compound & space group & functional & lowest optical phonon at the zone centre (negative if imaginary) [cm⁻¹] \\
\hline
Cd$_2$Ge & Fm$\bar{3}$m, no. 225 & WC & 109.9 \\